First-principles data

chalcopyrite MgSiP₂, substitutional bismuth impurity at the silicon site (Bi_Si), 1 in 10
functional: r2SCAN+rVV10
net spin moment of the cell: 1 μB
largest spin moment on one atom: 0.113 μB

(101)-oriented intermetallic CoPt₄Ni surface (P4/mmm, tetragonal), 10.5 Å film
functional: r²SCAN
density of states within about 0.2 eV of the Fermi level: 0.754 states/eV per atom
spin polarisation near the Fermi level: -44.05 %
largest spin moment on one atom: 2.285 μB

Pd₆Te₅S (R32, rhombohedral)
functional: LDA
remark: doubtful: it includes the strain energy of another functional's geometry
energy of mixing from PdTe and PdS in the P63/mmc structure: 27.09 meV/atom

EuFe2P2 (I4/mmm), (101) surface, 10.6 Å film
functional: CHGNet 0.3.0 (machine-learned potential)
surface energy: 0.8 J/m2

Ti₄AlSiN₂ (P6̄m2, hexagonal)
functional: r²SCAN
formation energy: -1.3 eV/atom

InGa₅Te₄S₂ (Cm, monoclinic), sheet, 3 layers
functional: HSE06+D3(BJ)
calculated band gap: 1.7 eV

PbZnSeTe (P3m1, trigonal), sheet, 1 layer
functional: HSE06+D3
calculated band gap: 2.0 eV

intermetallic LiPd₂ (Fd3̄m, cubic)
functional: LAK
density of states within about 0.4 eV of the Fermi level: 0.437 states/eV per atom

cobalt gallium carbide (Co₅GaC₂) (Immm, orthorhombic)
functional: PBEsol
remark: not the ground state
longitudinal speed of sound in a polycrystal: 6.779 km/s
transverse speed of sound in a polycrystal: 3.490 km/s
elastic Debye temperature: 552.7 K

Al₂PAs (I4̄2d, tetragonal)
functional: WC
remark: doubtful
mean electron effective mass: 0.31 m_e

intermetallic NbNi₄Al₅ (P4/mmm, tetragonal), neutral aluminum-site vacancy (V_Al) (site 3 of 3), 40-atom cell, from the pure elements
functional: MACE-MPA-0 (machine-learned potential)
formation energy: 2.4 eV

potassium aluminum fluoride (K₂AlF₆), (10-10) film, about 10 Å thick (on the ordered crystal's own axes), with Na for the outermost K
functional: HSE12
density of states within about 0.2 eV of the Fermi level: 0.311 states/eV per atom

In₃Bi₃Te₂Se₄ (P1, triclinic)
functional: MACE-MPA-0 (machine-learned potential)
volume: 32 Å³/atom

intermetallic TiMnCu₄In₂ (P4/mmm, tetragonal), substitutional cobalt impurity at the manganese site (Co_Mn), 1 in 4
functional: PBEsol
density of states within about 0.4 eV of the Fermi level: 0.519 states/eV per atom
spin polarisation near the Fermi level: -12.95 %
net spin moment of the cell: 14.2 μB
largest spin moment on one atom: 3.740 μB

delta′-Ti2N (I41/amd), Si substituting for Ti, 1 in 20
functional: HSE06
density of states within about 0.4 eV of the Fermi level: 0.312 states/eV per atom

ZrTi5 (P-62m), (10-10) surface, 17.7 Å film
functional: PET-OMAD-S (machine-learned potential)
surface energy: 2.1 J/m2

W2Ru3Ir3 (Pm), neutral Ir vacancy (site 2 of 3), 32-atom cell, from the pure elements
functional: PBEsol
formation energy: 3.8 eV

lithium barium indium chloride (LiBaInCl₆) (P312, trigonal), neutral chlorine self-interstitial (Clᵢ), 27-atom cell
functional: PBEsol
net spin moment of the cell: 1 μB
largest spin moment on one atom: 0.479 μB

magnesium zinc telluride (MgZn₂Te₃) (I4̄m2, tetragonal), (100) surface plane, 10.9 Å film
functional: r2SCAN+D4
ionization energy: 5.6 eV

intermetallic W₃Cr (Fm3̄m, cubic), substitutional nickel impurity at the chromium site (Ni_Cr), 1 in 8
functional: rMS-RPBEl
remark: doubtful: it includes the strain energy of another functional's geometry
substitution energy: 0.7 eV

intermetallic Hf₂TaAu (P4/mmm, tetragonal), neutral tantalum on the hafnium site (Ta_Hf), 32-atom cell, from the pure elements
functional: PET-OMAD-S (machine-learned potential)
remark: doubtful: it relaxed to a cell whose proportions differ from the given one's by over 8%
formation energy: 0.4 eV

beta-SeO₂ (Pmc2₁, orthorhombic), substitutional iron impurity at the selenium site (Fe_Se) (site 1 of 2), 12.5% Fe
functional: LDA
net spin moment of the cell: 3.96 μB
largest spin moment on one atom: 3.091 μB

Y4SnPTe2 (P2/m), neutral Te vacancy (site 1 of 2), 32-atom cell, from the pure elements
functional: PET-OMAD-S (machine-learned potential)
formation energy: 3.8 eV

intermetallic CaYAgIn (F4̄3m, cubic), neutral silver-site vacancy (V_Ag), 32-atom cell
functional: r2SCAN+D3(BJ)-ATM
density of states within about 0.4 eV of the Fermi level: 0.510 states/eV per atom

Zr3CP (Cmcm), (100) surface, 5.2 Å film
functional: PBEsol
work function: 3.5 eV

intermetallic Hf₃Cu₆Ga₅ (C2/m, monoclinic), neutral gallium-site vacancy (V_Ga) (8-fold site), 28-atom cell
functional: r²SCAN
mean outward shift of the defect site's first shell of neighbours: -0.181 Å
largest shift of a host atom: 0.322 Å

Hf₂FeIr₂CuGa₂ (P4̄m2, tetragonal), neutral gallium on the copper site (Ga_Cu), 32-atom cell
functional: r²SCAN
density of states within about 0.4 eV of the Fermi level: 0.504 states/eV per atom
spin polarisation near the Fermi level: 3.10 %
net spin moment of the cell: 4.95 μB
largest spin moment on one atom: 1.726 μB

MgAl₂GeN₄ (Amm2, orthorhombic)
functional: mTASK
onset of strong absorption (10 per μm): 5.200 eV
reflectance at 589 nm: 11.76 %
refractive index at 589 nm: 2.044
extinction coefficient at 589 nm: 0.009
refractive index at 193 nm: 2.393
extinction coefficient at 193 nm: 0.307

(010)-oriented Cs₂TeO₂F₄ surface (C2/m, monoclinic), 12.5 Å film
functional: r²SCAN
calculated smallest direct gap: 3.775 eV

CdGa₂SiO₆ (P3̄m1, trigonal), neutral gallium on the silicon site (Ga_Si), 40-atom cell
functional: r²SCAN
remark: doubtful
net spin moment of the cell: 0.036 μB
largest spin moment on one atom: 0.104 μB

CaRh2Al2 (P4/mbm), (100) surface, 11.1 Å film
functional: r²SCAN
mean distance to the nearest neighbour: 2.564 Å
distance between the film's outermost nuclei: 9.370 Å
shortest distance between two atoms: 2.427 Å

ruthenium cobalt silicide (RuCo₄Si₅) (P4/mmm, tetragonal)
functional: PBEsol
lattice constant a: 2.841 Å
lattice constant c: 13.38 Å